When aniline adsorbed on alpha-cristobalite SiO2(101) with 4.9 surface Si-H sites/nm² (surface cell area 1.63 nm²) is calculated with r2SCAN+rVV10, the adsorption-induced change in cell dipole moment, positive with the positive end outward is -0.16 e Å, the zero-point energy correction to the adsorption energy is 0.03 eV and the harmonic entropy change of adsorption, ΔS_ads(250 °C, 1 bar) is -161 J/(mol K).

We ran r2SCAN+rVV10 on H2 adsorbed on a full inhibitor layer of methanethiol (bound by MeSH + OH* → CH3S* + H2O; 4.5 per nm²) on amorphous Al2O3 with 7.2 OH per nm² (1.11 nm² cell) (remark: one patch of a glass that a learned potential made; the slab has a lower form) and found that its adsorption-induced change in cell dipole moment, positive with the positive end outward is 0.00 e Å, its zero-point energy correction to the adsorption energy is 0.06 eV and its harmonic entropy change of adsorption, ΔS_ads(250 °C, 1 bar) is -74 J/(mol K).

We ran r2SCAN+rVV10 on H2 adsorbed on a full inhibitor layer of 3-hexyne (bound by hexyne → C6H9* + ½ H2; 3.4 per nm²) on clean (110) surface of tungsten (surface cell area 1.48 nm²) and found that its adsorption-induced change in cell dipole moment, positive with the positive end outward is 0.02 e Å, its change in work function upon adsorption is -0.03 eV, its zero-point energy correction to the adsorption energy is 0.12 eV and its harmonic entropy change of adsorption, ΔS_ads(250 °C, 1 bar) is -115 J/(mol K).

We ran r2SCAN+rVV10 on tetrakis(tert-butoxo)hafnium adsorbed on amorphous Ta2O5 with 4.7 OH/nm² (surface cell area 1.27 nm²) (remark: crowded by its periodic images; one patch of a glass that a learned potential made; the slab has a lower form) and found that its adsorption-induced change in cell dipole moment, positive with the positive end outward is 0.03 e Å, its zero-point energy correction to the adsorption energy is 0.12 eV and its harmonic entropy change of adsorption, ΔS_ads(250 °C, 1 bar) is -272 J/(mol K).

When TaCl5 adsorbed on clean (111) surface of copper (surface cell area 0.88 nm²) is calculated with r2SCAN+rVV10, the adsorption-induced change in cell dipole moment, positive with the positive end outward is -0.15 e Å, the change in work function upon adsorption is 0.33 eV, the zero-point energy correction to the adsorption energy is -0.01 eV and the harmonic entropy change of adsorption, ΔS_ads(250 °C, 1 bar) is -167 J/(mol K).

We ran r2SCAN+rVV10 on (tert-butylimido)tris(dimethylamido)tantalum adsorbed on clean (110) surface of molybdenum (surface cell area 1.12 nm²) and found that its adsorption-induced change in cell dipole moment, positive with the positive end outward is 0.96 e Å, its change in work function upon adsorption is -1.60 eV, its zero-point energy correction to the adsorption energy is -0.02 eV and its harmonic entropy change of adsorption, ΔS_ads(250 °C, 1 bar) is -298 J/(mol K).

We ran r2SCAN+rVV10 on bis(acetylacetonato)dioxomolybdenum adsorbed on amorphous TiO2 with 4.1 OH/nm² (surface cell area 1.46 nm²) (remark: a lower, reacted state exists; one patch of a glass that a learned potential made) and found that its adsorption-induced change in cell dipole moment, positive with the positive end outward is 1.30 e Å, its zero-point energy correction to the adsorption energy is 0.06 eV and its harmonic entropy change of adsorption, ΔS_ads(250 °C, 1 bar) is -242 J/(mol K).

We ran r2SCAN+rVV10 on 3-hexyne adsorbed on a-Si3N4 slab terminated by NH2 (4.3 nm⁻²) and NH (4.3 nm⁻²) (surface cell area 1.16 nm²) (remark: one patch of a glass that a learned potential made; the slab has a lower form) and found that its adsorption-induced change in cell dipole moment, positive with the positive end outward is 0.05 e Å, its zero-point energy correction to the adsorption energy is 0.02 eV and its harmonic entropy change of adsorption, ΔS_ads(250 °C, 1 bar) is -167 J/(mol K).

When bis(dimethylamino)dimethylsilane adsorbed on clean (0001) surface of cobalt (surface cell area 0.84 nm²) is calculated with r2SCAN+rVV10 (remark: crowded by its periodic images), the adsorption-induced change in cell dipole moment, positive with the positive end outward is 1.00 e Å, the change in work function upon adsorption is -2.13 eV, the zero-point energy correction to the adsorption energy is 0.05 eV and the harmonic entropy change of adsorption, ΔS_ads(250 °C, 1 bar) is -234 J/(mol K).

We ran r2SCAN+rVV10 on butylphosphonic acid adsorbed on O-covered TiN(111) (1 ML O in the sites the next N layer would occupy), 1/3 of the O carrying H (surface cell area 0.93 nm²) and found that its adsorption-induced change in cell dipole moment, positive with the positive end outward is -0.06 e Å, its change in work function upon adsorption is 0.12 eV, its zero-point energy correction to the adsorption energy is 0.01 eV and its harmonic entropy change of adsorption, ΔS_ads(250 °C, 1 bar) is -224 J/(mol K).

We ran r2SCAN+rVV10 on bis(tert-butylimido)bis(dimethylamido)molybdenum adsorbed on AlN(0001), with NH2 on three in four of the top Al atoms and NH3 on the rest (1.00 nm² cell) (remark: crowded by its periodic images; the polar slab has an unscreened field) and found that its adsorption-induced change in cell dipole moment, positive with the positive end outward is 0.08 e Å, its zero-point energy correction to the adsorption energy is 0.02 eV and its harmonic entropy change of adsorption, ΔS_ads(250 °C, 1 bar) is -210 J/(mol K).

We ran r2SCAN+rVV10 on Ge2H6 adsorbed on bare Ge(100) in the p(2×2) buckled-dimer reconstruction (surface cell area 1.28 nm²) and found that its adsorption-induced change in cell dipole moment, positive with the positive end outward is 0.30 e Å, its zero-point energy correction to the adsorption energy is 0.00 eV and its harmonic entropy change of adsorption, ΔS_ads(250 °C, 1 bar) is -152 J/(mol K).